Simulation summary

| formula | space group | system | theory | remark | result | experiment |
|---|---|---|---|---|---|---|
| titanium monoboride (TiB) | Cmcm | - | r2SCAN-L | doubtful: it includes the strain energy of another functional's geometry | E_f -0.8 eV per atom | TiB (orthorhombic, Pnma): formation enthalpy -160.2 kJ/mol (298 K) |
| Co2GaGe | Fm-3m | - | WC | - | average volume per atom 12 Å^3/atom | - |
| TiCo₂CuAlGa | Pmm2 | superlattice, 1/1 stacking | r²SCAN | - | average volume per atom 12 Å^3/atom | - |
| ZnCdSb₂P₂ | Pm | superlattice, 1/1 stacking | PBEsol | - | N(E) within ~0.4 eV of EF 0.340 states/eV per atom | - |